With r²SCAN with semicore states, we obtain for an O atom (bonded to 1 In and 2 Ga at 1.81 to 2.13 Å) in amorphous In-Ga-Zn oxide (In:Ga:Zn = 1:4:1) (defect-free, quenched sample 4) (remark: such values missed their lab check; a learned potential made the glass) a ¹⁷O C_Q of 6.53 MHz.

Calculations on an O atom (of a hydroxyl; neighbours In at 2.01 Å (which has 5 O), In at 2.16 Å (6 O), In at 2.49 Å (5 O); H at 1.043 Å; 1.04 Å from the defect) at interstitial H (charge +1; as a hydroxyl; nearest metals In at 2.5 Å, In at 2.6 Å, In at 2.6 Å, In at 2.7 Å and In at 3.2 Å) in amorphous In-Ga-Zn-O (In:Ga:Zn = 10:1:1) with r²SCAN (remark: such values missed their lab check; a learned potential made the glass; the sign means little, as η is near 1) yield a ¹⁷O C_Q of -3.38 MHz and a η (EFG) of 0.91.

With LAK on r²SCAN geometries, we obtain for an O atom (bonded to 1 Ga and 3 Zn; to 1 Ga and 2 Zn without the defect; 2.82 Å from the defect) at an O vacancy holding one H (charge -1; as H on metal; the missing O was bonded to 3 Ga; nearest metals Ga at 1.5 Å, Ga at 1.7 Å, Ga at 2.1 Å, Zn at 3.6 Å and Ga at 3.6 Å) in non-crystalline Ga-Zn oxide of metal composition Ga:Zn = 2:1 (remark: such values missed their lab check; a learned potential made the glass; metals trap two of the electrons) a ¹⁷O C_Q of -2.90 MHz.

With r²SCAN, we obtain for an O atom (bonded to 1 In, 1 Ga and 2 Zn; 3.21 Å from the defect) at an O vacancy (charge 0; the missing O was bonded to 2 Ga and 1 Zn; nearest metals Ga at 1.0 Å, Ga at 2.0 Å, Zn at 2.4 Å, Zn at 3.1 Å and Zn at 3.6 Å) in amorphous In-Ga-Zn-O (In:Ga:Zn = 1:3:6) (remark: such values missed their lab check; a learned potential made the glass; the sign means little, as η is near 1) a ¹⁷O C_Q of 2.79 MHz and a η (EFG) of 0.99.

With r²SCAN, we obtain for an O atom (bonded to 1 In and 2 Ga; to 3 Ga without the defect; 2.75 Å from the defect) at an O vacancy holding one H (charge +1; as H on metal; the missing O was bonded to 1 In and 2 Ga; nearest metals Ga at 1.8 Å, In at 1.9 Å, Ga at 2.8 Å, Ga at 3.3 Å and Ga at 3.4 Å) in amorphous In-Ga-Zn oxide (In:Ga:Zn = 2:3:1) (remark: such values missed their lab check; a learned potential made the glass) a ¹⁷O C_Q of 5.19 MHz and a η (EFG) of 0.39.

Calculations on an O atom (bonded to 3 In and 1 Zn; to 3 In without the defect; 3.66 Å from the defect) at interstitial H (charge -1; as H on metal; nearest metals In at 1.9 Å, In at 2.0 Å, Zn at 2.7 Å, Ga at 2.9 Å and In at 3.4 Å) in amorphous In-Ga-Zn oxide (In:Ga:Zn = 3:1:1) with HSE06 on r²SCAN geometries (remark: such values missed their lab check; a learned potential made the glass; usually not the lowest form at this charge; the sign means little, as η is near 1) yield a ¹⁷O C_Q of -4.31 MHz.

Calculations on an O atom (bonded to 4 Zn at 1.92 to 2.02 Å) in non-crystalline In-Zn oxide of metal composition In:Zn = 1:2 (defect-free, melt-quenched sample 6) with LAK on r²SCAN geometries (remark: such values missed their lab check; a learned potential made the glass) yield a ¹⁷O C_Q of -3.69 MHz.

With r²SCAN, we obtain for an O atom (bonded to 1 Ga and 3 Zn; 3.23 Å from the defect) at interstitial H (charge +1; as a hydroxyl; nearest metals Zn at 2.4 Å, Ga at 2.5 Å, Zn at 2.6 Å, Zn at 2.6 Å and Zn at 2.8 Å) in non-crystalline Ga-Zn oxide of metal composition Ga:Zn = 1:5 (remark: such values missed their lab check; a learned potential made the glass; includes a lasting rearrangement of the glass) a ¹⁷O C_Q of 2.38 MHz and a η (EFG) of 0.87.

Calculations on an O atom (bonded to 1 In and 2 Ga; 2.48 Å from the defect) at an O vacancy holding one H (charge -1; as H on metal; the missing O was bonded to 1 In and 2 Ga; nearest metals Ga at 1.4 Å, Ga at 1.6 Å, In at 2.4 Å, Ga at 2.9 Å and Ga at 3.4 Å) in non-crystalline In-Ga oxide of metal composition In:Ga = 1:5 with HSE06 on r²SCAN geometries (remark: such values missed their lab check; a learned potential made the glass; metals trap two of the electrons, and in HSE06 such forms are almost never as stable as charge +1) yield a ¹⁷O C_Q of 4.98 MHz.

With LAK on r²SCAN geometries, we obtain for an O atom (bonded to 1 In and 2 Ga; 3.84 Å from the defect) (the higher in coupling of 2 such) at an O vacancy (charge +2; the missing O was bonded to 1 In and 2 Ga; nearest metals Ga at 2.0 Å, Ga at 2.1 Å, In at 2.2 Å, Ga at 3.3 Å and Ga at 3.5 Å) in non-crystalline In-Ga oxide of metal composition In:Ga = 1:2 (remark: such values missed their lab check; a learned potential made the glass) a ¹⁷O C_Q of 3.83 MHz.

With HSE06 on r²SCAN geometries, we obtain for an O atom (bonded to 2 In and 1 Ga; 3.51 Å from the defect) at an O vacancy (charge +2; the missing O was bonded to 3 In; nearest metals In at 1.8 Å, In at 2.1 Å, In at 2.5 Å, In at 3.3 Å and Ga at 3.3 Å) in non-crystalline In-Ga oxide of metal composition In:Ga = 2:1 (remark: such values missed their lab check; a learned potential made the glass; includes a lasting rearrangement of the glass) a ¹⁷O C_Q of 4.31 MHz.

With HSE06 on r²SCAN geometries, we obtain for an O atom (of a hydroxyl; neighbours Ga at 1.94 Å (which has 5 O), In at 2.29 Å (6 O), In at 2.62 Å (6 O); H at 0.972 Å; 0.97 Å from the defect) at interstitial H (charge +1; as a hydroxyl; nearest metals Ga at 2.5 Å, In at 2.7 Å, Ga at 2.9 Å, In at 3.1 Å and Zn at 3.1 Å) in amorphous InGaZnO4 (cooled at 3 K/ps) (remark: such values missed their lab check; a learned potential made the glass; the sign means little, as η is near 1) a ¹⁷O C_Q of 6.77 MHz and a η (EFG) of 0.94.

With LAK on r²SCAN geometries, we obtain for an O atom (bonded to 3 Ga; 2.87 Å from the defect) at interstitial H (charge -1; as a hydroxyl; nearest metals Zn at 2.5 Å, Ga at 2.5 Å, Ga at 2.5 Å, Ga at 2.6 Å and Ga at 2.8 Å) in non-crystalline Ga-Zn oxide of metal composition Ga:Zn = 5:1 (remark: such values missed their lab check; a learned potential made the glass; metals trap two of the electrons; includes a lasting rearrangement of the glass) a ¹⁷O C_Q of 4.75 MHz.

Calculations on an O atom (bonded to 1 In, 1 Ga and 1 Zn; 2.66 Å from the defect) at an O vacancy (charge 0; the missing O was bonded to 2 In, 1 Ga and 1 Zn; nearest metals In at 1.7 Å, In at 1.9 Å, Zn at 2.6 Å, Ga at 3.2 Å and Ga at 3.3 Å) in amorphous In-Ga-Zn oxide (In:Ga:Zn = 5:1:3) with HSE06 on r²SCAN geometries (remark: such values missed their lab check; a learned potential made the glass) yield a ¹⁷O C_Q of 5.53 MHz.

Calculations on an O atom (bonded to 4 In; 3.50 Å from the defect) at an O vacancy (charge 0; the missing O was bonded to 3 In; nearest metals In at 1.6 Å, In at 1.7 Å, In at 2.0 Å and In at 3.8 Å) in amorphous In-Zn oxide (In:Zn = 5:1) with HSE06 on r²SCAN geometries (remark: such values missed their lab check; a learned potential made the glass) yield a ¹⁷O C_Q of 1.90 MHz.

With r²SCAN with semicore states, we obtain for an O atom (bonded to 1 In, 1 Ga and 1 Zn at 1.85 to 2.04 Å) in amorphous In-Ga-Zn-O (In:Ga:Zn = 1:2:1) (defect-free, melt-quenched sample 5) (remark: such values missed their lab check; a learned potential made the glass) a ¹⁷O C_Q of 4.55 MHz.